Computed values

With dielectric-dependent r2SCAN hybrid on r2SCAN geometries, we obtain for interstitial F at the perfect screw dislocation in SiC (space group No. 216) (Burgers vector 1/2⟨110⟩, line along ⟨110⟩, core structure: glide set, reconstructed with a double period, one defect per 12.3 Å of line) (remark: the same calculation in r2SCAN missed its lab check in Si) a defect–dislocation binding energy for q = +1, positive for attraction of 6.28 eV.

Calculations on Ge solute substituting for Au at the 60° dislocation with Burgers vector 1/2⟨110⟩ in Au (space group No. 225) (1/2⟨110⟩(111) slip system, dislocation line along ⟨110⟩, one defect every 8.7 Å along the dislocation) with RPBE on PBEsol geometries (remark: the same calculation in r2SCAN missed its lab check in other metals) yield a defect–dislocation binding energy, positive for attraction of 0.06 eV.

With r²SCAN, we obtain for Co replacing Si at the 90° Lomer dislocation in Si (space group No. 227) (Burgers vector 1/2⟨110⟩, line along ⟨110⟩, glide plane (001), core structure: 5/7 ring, one defect per 15.4 Å of line) (remark: this method missed its lab check; may be much too strong, as the cell's other dislocations add to the shear; the crystal between the cell's cores is strongly sheared) a defect–dislocation binding energy for q = -1, positive for attraction of 0.98 eV.

Calculations on interstitial Cu at the Al core of the perfect 60° dislocation in AlAs (space group F-43m) (Burgers vector 1/2⟨110⟩, line along ⟨110⟩, glide plane (111), core structure: glide set, with a 5/7 ring and a single period, one defect per 16.1 Å of line) with HSE06 on r2SCAN geometries (remark: the same calculation in r2SCAN missed its lab check in Si; includes the potential of a charged line, which depends on the cell) yield an E_b to the dislocation (E_b > 0 attractive), E_F − E_VBM = 0.43 eV of 0.17 eV and an E_b to the dislocation (E_b > 0 attractive), E_F − E_VBM = 1.48 eV of 1.24 eV.

Calculations on P-site Te at the 30° In-core Shockley partial in InP (space group No. 216) (Burgers vector 1/6⟨112⟩, line along ⟨110⟩, glide plane (111), core structure: glide set, with its core atoms paired along the line, one defect per 16.7 Å of line) with r²SCAN (remark: this method missed its lab check in Si; includes the potential of a charged line, which depends on the cell) yield an E_b to the dislocation (E_b > 0 attractive), E_F − E_VBM = 0.56 eV of 0.38 eV and an E_b to the dislocation (E_b > 0 attractive), E_F − E_VBM = 1.01 eV of 0.38 eV.